Crystal, Space group, System, Method, Remark, Result
monoclinic Ni2Mn3O8, #12, "Fe_Ni defect, 1 in 8", DFT-PBEsol, "doubtful: the moment doesn't fit the electron count, so bands are partly filled on this k-mesh", net spin magnetisation per cell 17.78 μ_B; largest single-site spin moment (m_max) 3.304 μ_B
orthorhombic ZrSi2, #63, "(100) face, 9.2 Å film", optB86b-vdW, doubtful: it includes the strain energy of another functional's geometry, surface energy γ 2.19 J/m²
tetragonal Ca3Ga2O6, #139, "(101) face, 3.7 Å film", DFT-HSE06, -, calculated energy gap 3.71 eV
tetragonal SrHfPd2, #123, "neutral Sr_Pd defect, 32-atom cell", DFT-r2SCAN, -, average outward breathing displacement of the defect's nearest neighbours 0.059 Å; maximum atomic displacement in the host lattice 0.281 Å
tetragonal CsBr2, #139, "(100) face, 12.2 Å film", DFT-HSE06, -, calculated energy gap 2.56 eV
trigonal MgCd4Hg3S8, #156, "Sb_Hg defect (site 3 of 3), 1 in 9", DFT-HSE06, "doubtful: the run may have ended in a false, metastable or unconverged electronic or spin state", calculated largest energy gap near the Fermi level 1.473 eV; net spin magnetisation per cell 0.000 μ_B; largest single-site spin moment (m_max) 0.000 μ_B
cubic AgS2, #205, "(001) face, 15.3 Å film", DFT (LDA), -, density of states within about 0.2 eV of the Fermi energy 0.494 states/eV per atom
orthorhombic KH8N3, #20, "neutral V_K defect, 48-atom cell", DFT-PBEsol, -, net spin magnetisation per cell 1 μ_B; largest single-site spin moment (m_max) 0.081 μ_B
trigonal SrCaAu2Zn2, #164, "(11-20) face, 11.3 Å film", DFT-PBEsol, -, calculated energy gap 0.00 eV
rhombohedral MgZr3, #166, -, EAM (force field), without LO-TO splitting, highest optical phonon frequency at Γ 281 1/cm
orthorhombic Zr2CrN3, #71, "(010) face, 4.5 Å film", DFT-PBEsol, -, surface energy γ 1.26 J/m²
YZnSn2, -, "(100) slab, about 9 Å thick, with Ge for the outermost Sn", HISS, -, work function φ 3.90 eV